Formula; Symmetry; Case; Method; Remark; Result
tetragonal SrScSb; I4/mmm; Zr replacing Sc (Zr_Sc), 1 in 10; HSE06; doubtful: it includes the strain energy of another functional's geometry; substitution energy E_sub 0.31 eV
cubic Cr4CuTe8; F-43m; -; AM05; -; "mean density of states in a window of roughly ±0.4 eV centred on EF 0.473 states/eV per atom; spin polarization around the Fermi energy 39.28 %; maximum spin magnetic moment on a single atom 2.941 μB"
AgHg2InS4; I-42m; -; r²SCAN; doubtful: the gap is so narrow that the bands may be inverted; directionally averaged hole effective mass (harmonic mean) 0.123 m0
hexagonal WSi2; P6222; Rh substituting for W, 1 in 9; HSE06; -; calculated E_LUMO − E_HOMO 0.000 eV
monoclinic ScGa4Al3N8; Cm; Si replacing Ga (Si_Ga) (site 4 of 4), 1 in 8; r²SCAN+rVV10; -; "calculated maximum bandgap in the neighbourhood of the Fermi energy 2.999 eV; calculated E_LUMO − E_HOMO 0.000 eV"
triclinic La2W2O9; -; Na replacing La (Na_La) (site 1 of 2), 1 in 4; r²SCAN; -; "cell spin magnetic moment 0.000 μB; maximum spin magnetic moment on a single atom 0.585 μB"
hexagonal HfCr6P4; P-6m2; Sb replacing P (Sb_P) (6-fold site), 1 in 12; r²SCAN+rVV10; doubtful: it includes the strain energy of another functional's geometry; substitution energy E_sub 0.59 eV
tetragonal BaAu2O2; I4_1/amd; neutral Au vacancy (V_Au), 30-atom cell, from the pure elements; PBEsol; -; energy of formation 0.52 eV